Calculations on C on B's site next to a vacancy of B in h-BN (P63/mmc) (at the measured lattice, charge -2) with DFT-r2SCAN yield a Bader charge of B (one atom 2.5 Å from the defect's centre) of 2.22 e, a Bader charge of B (one atom 2.6 Å from the defect's centre) of 2.24 e, a Bader charge of N (one atom 2.8 Å from the defect's centre) of -2.20 e, a Bader charge of B (mean over 2 atoms 2.8 Å from the defect's centre) of 2.19 e, a Bader charge of N (one atom 3.0 Å from the defect's centre) of -2.21 e and a Bader charge of N (one atom 3.1 Å from the defect's centre) of -1.82 e. With DFT-r2SCAN, we obtain for B bound to the Ti vacancy in titanium aluminum nitride TiAlN2 (I41/amd) (B-N coordination number 3, one Al leaves its site to form the antisite Al_Ti) a Bader charge of B of 2.17 e and a Bader volume of B of 2.2 Å³. Calculations on B on Ga's site next to interstitial Be in wurtzite GaN (P63mc) (charge 0, atom: B with 3 N at 1.44 to 1.52 Å and 1 Be at 2.00 Å, part of the defect) with DFT-r2SCAN yield a Bader charge of B (ground state) of 2.14 e. With DFT-r2SCAN, we obtain for an B atom inserted into amorphous TiB2 (seeded in the largest open-volume sites and relaxed, site-averaged) (remark: a learned potential made the glass) a Bader charge of B (at the easiest hop's saddle) of -0.66 e, a Bader volume of B (at the easiest hop's saddle) of 9.2 Å³, a magnetic moment of B (at the easiest hop's saddle) of 0 μB and a distance from B to its nearest atom (at the easiest hop's saddle) of 1.70 Å.